{"compound": "InGa4As4Sb", "space_group": "Imm2", "system": "(100) surface, 4.1 Å film", "method": "N12", "electron affinity [eV]": 3.57}
{"compound": "HgSeTe₇Zn₇", "space_group": "No. 6", "system": "Te-site I (ITe) (site 3 of 7), 1 in 14", "method": "HSE", "calculated widest band gap in the vicinity of the Fermi level [eV]": 1.471, "calculated HOMO-LUMO energy gap ΔEHL [eV]": 0.000}